Hf6BeGe2 [P-62m] / r2SCAN / E_form: -0.49 eV atom⁻¹
Mo(110) on VC(001) / r2SCAN+rVV10 / interfacial work of separation: 4.23 J/m^2 / work of adhesion (limited to the metal's work of cohesion): 4.23 J/m^2 / wetting angle: 75.3 deg / metal–substrate distance: 1.46 Å
fcc Ag(100) on top of zinc-blende BeTe(100), fit 2 / r2SCAN+rVV10 / shortest nearest-neighbour distance across the interface: 2.52 Å / interfacial dipole energy: -1.09 eV
F-43m ZnTe(110) on P63/m Ba4Ta2O9(0001), fit 2 / r2SCAN+rVV10 / interfacial work of separation: 0.639 J/m^2 / shortest nearest-neighbour distance across the interface: 1.95 Å / interfacial dipole energy: 2.61 eV